First-principles data

With r2SCAN, we obtain for RhPd2Pt2 [C2/m] a states at the Fermi level of 1.23 per eV per atom.
Calculations on C₁₆H₁₂ClFO₃S [P-1, No. 2] with r²SCAN+rVV10 yield a volume of 10.2 Å³/atom.
Calculations on Al₂Mg₁₀Ba [Fmmm, No. 69] with r2SCAN yield a unscreened plasma energy of free electrons of 4.39 eV, a least unscreened plasma energy over polarisations of 3.57 eV, a lowest plasmon of 10.89 eV, a plasmonic quality −ε1/ε2 at 633 nm of 1.2, a sunlight absorbed by an opaque piece of 21 % and a daylight through a 10 nm film of 20 %.
Calculations on Au₅Ca₆Ge [Cmmm, No. 65] with r2SCAN yield a volume of 23.5 Å³/atom.